{"compound": "tetragonal Ni2Mg4GeO8", "space_group": "I4/mmm, No. 139", "method": "r2SCAN", "compression modulus [GPa]": 163}
{"compound": "orthorhombic AlAgTe2", "space_group": "Pmc21, No. 26", "method": "r2SCAN", "modulus of rigidity (G) [GPa]": 17, "modulus of elasticity in tension [GPa]": 45}
{"compound": "YScZrO5", "space_group": "P-1", "method": "r2SCAN", "calculated E_gap [eV]": 4.49}
{"compound": "orthorhombic TaAsTe (011) surface", "space_group": "Immm, No. 71", "method": "r2SCAN", "work function [eV]": 4.93}
{"compound": "orthorhombic PtBiO4", "space_group": "Pna21, No. 33", "method": "r2SCAN+rVV10", "ρ_calc [g/cm3]": 10.49, "energy relative to competing phases [meV atom⁻¹]": 103, "cohesive energy (E_coh) [eV per atom]": 4.24, "D(EF) [per eV per atom]": 0.33}
{"compound": "orthorhombic Ru2FeMn", "space_group": "Pmm2, No. 25", "method": "r2SCAN", "modulus of rigidity (G) [GPa]": 96, "modulus of elasticity in tension [GPa]": 249}
{"compound": "La2Sn2O5", "space_group": "Pnma", "method": "r2SCAN+rVV10", "ρ_calc [g/cm3]": 6.37, "energy relative to competing phases [meV atom⁻¹]": 52, "cohesive energy (E_coh) [eV per atom]": 6.04}
{"compound": "monoclinic Ge3Se4", "space_group": "Pm, No. 6", "method": "r2SCAN+rVV10", "ρ_calc [g/cm3]": 4.97, "energy relative to competing phases [meV atom⁻¹]": 26, "cohesive energy (E_coh) [eV per atom]": 3.53}
{"compound": "BaVC", "space_group": "P2/c", "method": "r2SCAN", "atomic volume [Å^3/atom]": 26.6}
{"compound": "tetragonal Mn2BaAs2 (001) surface", "space_group": "I4/mmm, No. 139", "method": "r2SCAN", "ionisation energy [eV]": 1.44}
{"compound": "orthorhombic CoVAs", "space_group": "Pnma, No. 62", "method": "r2SCAN", "ρ_calc [g/cm3]": 7.95, "energy relative to competing phases [meV atom⁻¹]": -1, "cohesive energy (E_coh) [eV per atom]": 4.53}
{"compound": "monoclinic LiAlSe2O8 (001) surface", "space_group": "C2, No. 5", "method": "r2SCAN", "remark": "may be polar", "surface energy γ [J/m^2]": 0.94}
{"compound": "Fe3Rh4", "space_group": "C2/m", "system": "(001) surface", "method": "r2SCAN", "work function [eV]": 4.24}
{"compound": "orthorhombic AlCoB", "space_group": "Pmmm, No. 47", "method": "r2SCAN", "formation energy [eV per atom]": -0.25}
{"compound": "monoclinic CuTa4C", "space_group": "Pm, No. 6", "method": "r2SCAN", "ρ_calc [g/cm3]": 14.83, "energy relative to competing phases [meV atom⁻¹]": 54, "cohesive energy (E_coh) [eV per atom]": 7.52, "D(EF) [per eV per atom]": 0.59}
{"compound": "Ag2TeO2", "space_group": "R-3m", "method": "r2SCAN+rVV10", "ρ_calc [g/cm3]": 6.51, "energy relative to competing phases [meV atom⁻¹]": 152, "cohesive energy (E_coh) [eV per atom]": 3.43}